crystal, space group, system, theory, remark, result
CW, #187, "randomly placed S atoms on C sites, concentration 6% on the carbon sublattice, 2.9 per 100 sites overall, frozen ions, orientationally averaged", LDA + Kubo-Greenwood on PBEsol geometries, "not checked against measurements; over 15% unsure, as the sampled cells differ; the extrapolation to zero broadening is over 20% unsure; the cells have too few levels near the Fermi level for a sure extrapolation", residual electrical resistivity 33.9 μΩ·cm; residual resistivity per unit defect concentration 12 μΩ cm per % of sites
Hf2Si, I4/mcm, "randomly placed Si vacancies, 6.2 per 100 lattice sites, or 19% of the Si sites, atoms at rest, averaged over directions", LDA + Kubo-Greenwood on PBEsol geometries, not checked against measurements, residual electrical resistivity 98.9 μΩ·cm; residual resistivity per unit defect concentration 16 μΩ cm per % of sites
Si₂Ti, #70, "antisite disorder, direction-averaged, atomic motion neglected, long-range order 0.51, ordered limit 1, random limit 0", PBEsol + Kubo-Greenwood, "not checked against measurements; the lattice partly rebuilt itself on relaxing; a cell changed shape, which a film might not allow; not fully relaxed", residual electrical resistivity 164 μΩ·cm
Ru, #194, "randomly placed interstitial O atoms, concentration of 6.2 per 100 host sites, no thermal vibrations, isotropic average", LDA + Kubo-Greenwood on PBEsol geometries, not checked against measurements, residual electrical resistivity 41.1 μΩ·cm; residual resistivity per unit defect concentration 6.6 μΩ cm per % of sites
Ir, Fm-3m, "randomly placed interstitial B atoms, 5.8 per 100 lattice sites, atoms at rest, averaged over directions", PBEsol + Kubo-Greenwood, "not checked against measurements; spin-orbit coupling, which is left out, would probably raise it", residual electrical resistivity 10.6 μΩ·cm; residual resistivity per unit defect concentration 1.8 μΩ cm per % of sites
Al₃Ni, #62, "randomly placed Ni atoms on Al sites, concentration 8% on the aluminum sublattice, 6.2 per 100 sites overall, frozen ions, orientationally averaged", LDA + Kubo-Greenwood on PBEsol geometries, "not checked against measurements; the lattice partly rebuilt itself on relaxing; a cell changed shape, which a film might not allow", residual electrical resistivity 58.1 μΩ·cm; residual resistivity per unit defect concentration 9.3 μΩ cm per % of sites
NTa, #225, "randomly placed Ta vacancies, concentration 12% on the tantalum sublattice, 5.8 per 100 sites overall, frozen ions, orientationally averaged", PBEsol + Kubo-Greenwood, not checked against measurements; the perfect host distorts too; part may come from the host's own distortion, residual electrical resistivity 98.4 μΩ·cm; residual resistivity per unit defect concentration 17 μΩ cm per % of sites
CoSi, P213, "randomly placed interstitial N atoms, 12.0 per 100 lattice sites, atoms at rest, averaged over directions", PBEsol + Kubo-Greenwood, "not checked against measurements; unreliable and perhaps mostly an artifact, as the method gives even the perfect crystal a sizable resistivity; the host has few or slow carriers, so it may be off severalfold; run without spin, though such a defect may be magnetic; not fully relaxed", residual electrical resistivity 342 μΩ·cm; residual resistivity per unit defect concentration 29 μΩ cm per % of sites